DFT results

[r²SCAN+rVV10] Cs2RhO3 [Cmcm]: largest magnetic moment from the spin density integrated over an atomic sphere = 0.42 μ_B
[r²SCAN+U] monoclinic BMn3O5 [P2/m, no. 10]: largest magnetic moment from the spin density integrated over an atomic sphere = 4.21 μ_B
[r²SCAN+U+rVV10] monoclinic Cl4CoK2 [P2_1/m, no. 11]: largest magnetic moment from the spin density integrated over an atomic sphere = 2.57 μ_B
[r2SCAN] Fe3Ni3Ir2 [Immm]: largest magnetic moment from the spin density integrated over an atomic sphere = 3.04 μ_B
[r²SCAN+U] ScMoO4 [Pbcn]: largest magnetic moment from the spin density integrated over an atomic sphere = 0.55 μ_B, energy of the lowest competing magnetic order relative to the lowest altermagnetic order = -25 meV per magnetic atom
[r2SCAN] Sc6Fe2Pt [Immm]: largest magnetic moment from the spin density integrated over an atomic sphere = 2.10 μ_B
[r²SCAN+rVV10] tetragonal Br4I2PaRb2 [I4/mmm, no. 139]: largest magnetic moment from the spin density integrated over an atomic sphere = 0.96 μ_B
[r2SCAN] monoclinic Mn17Zr2 [Cm, no. 8]: largest magnetic moment from the spin density integrated over an atomic sphere = 3.72 μ_B
[r²SCAN+U+rVV10] NH4Fe(HPO3)2 [P63mc]: largest magnetic moment from the spin density integrated over an atomic sphere = 4.09 μ_B, energy of the lowest competing magnetic order relative to the lowest altermagnetic order = -9.6 meV per magnetic atom
[r²SCAN+U] rhombohedral MoO12P3TiZn [R3c, no. 161]: largest magnetic moment from the spin density integrated over an atomic sphere = 1.66 μ_B, avg. spin splitting (VBM − 1 eV to VBM) = 0.002 eV, mean spin-splitting energy over the first 1 eV of the unoccupied bands = 0.002 eV, energy of the lowest competing magnetic order relative to the lowest altermagnetic order = 0.2 meV per magnetic atom
[r²SCAN+rVV10] orthorhombic CdCeKSe3 [Cmcm, no. 63]: largest magnetic moment from the spin density integrated over an atomic sphere = 1.02 μ_B, energy of the lowest competing magnetic order relative to the lowest altermagnetic order = -0.3 meV per magnetic atom
[r²SCAN+U] CrPO4 [P-1]: largest magnetic moment from the spin density integrated over an atomic sphere = 2.40 μ_B [experiment: CrPO4 (β, CrVO4 type, Cmcm): ordered moment = 2.5 μB (for Cr, neutron diffraction)]